First-principles data

ZnBe$_2$N$_2$ [#137] by r²SCANh => heat of formation -0.84 eV per atom
chalcopyrite manganese silicon diphosphide by r2SCAN meta-GGA => maximum altermagnetic spin splitting 0.26 eV, average altermagnetic spin splitting 0.042 eV, energy of the lowest non-altermagnetic order relative to the lowest altermagnetic order 78.0 meV per magnetic atom
LiSrAs [#62] by r²SCAN+rVV10 => negative of the reaction energy for O$_2$ uptake 7.96 eV per molecule, gravimetric O$_2$ uptake in the first step 2.4 %
Na$_2$MnCl$_6$ [#146] by r²SCAN+U => magnetic moment per atom 0.33 μB per atom
Sr(OH)F (strontium hydroxide fluoride) [#8] by r2SCAN meta-GGA => high-frequency dielectric constant ε$_∞$ (r2SCAN) 2.59
CoZr$_4$N$_4$ [#156] by r2SCAN meta-GGA => V/N 12.5 A^3/atom
Rb3Gd2O5 [Pm] by r2SCAN meta-GGA => maximum local moment m$_{max}$ 6.86 μB, J$_s$ 0.00 T, ferromagnetic stabilization energy relative to the lowest competing magnetic order -4 meV per magnetic atom
Tm$_2$Au$_5$ [#12] by DFT (PBE) => incompressibility 106 GPa